Calculated properties

amorphous HfO2 film on amorphous SiO2, Hf atom (bonded to 5 O at 1.94 to 2.24 Å and 1 Si at 2.86 Å; 2.0 Å from the defect's centre; 1.2 Å into the amorphous HfO2 from the interface) at an O vacancy (charge 0; 0.3 Å into the amorphous HfO2 from the interface) in a stack | PBEsol ΔSCF on HSE06 geometries (remark: atoms' shifts narrowly missed their lab check; one small model of the interface; the frozen core made Hf's shifts 21% too large in test molecules) | core-level Hf 4f binding-energy shift (relative to the same atom without the defect) -0.10 eV | initial-state part of the Hf 4f shift (relative to the same atom without the defect) 0.07 eV | final-state (screening) part of the Hf 4f shift (relative to the same atom without the defect) -0.17 eV